| Compound | Symmetry | Method | Electron effective mass [mₑ] |
|---|---|---|---|
| In3AsSe3 | R3m | DFT-r2SCAN | 0.10 |
| RaPoO3 | R3c, no. 161 | DFT-r2SCAN | 0.60 |
| rhombohedral perovskite GaLaO3 | - | DFT-r2SCAN | 0.49 |
| YInAs2O8 | I-4m2, no. 119 | DFT-r2SCAN | 0.38 |
| GaInTeO6 | P312, no. 149 | DFT-r2SCAN | 0.26 |
| lithium magnesium gallium oxide (LiMg3GaO5) | Cm, no. 8 | DFT-r2SCAN | 0.41 |
| Sr2MgB2O6 | C2/m, no. 12 | DFT-r2SCAN | 0.69 |
| calcium gallium bromide (CaGaBr3) | R3c, no. 161 | DFT-r2SCAN | 2.40 |
| lutetium silver copper selenide (Lu2AgCuSe4) | Pmn2_1, no. 31 | r2SCAN+D4 | 0.68 |
| Zn2SeCl2 | P-4m2 | r2SCAN+rVV10 | 0.30 |
| Mn2KSbSe | I4mm, no. 107 | r2SCAN+rVV10 | 1.32 |
| molybdenum oxide (MoO3) | C222_1, no. 20 | r2SCAN+D4 | 0.31 |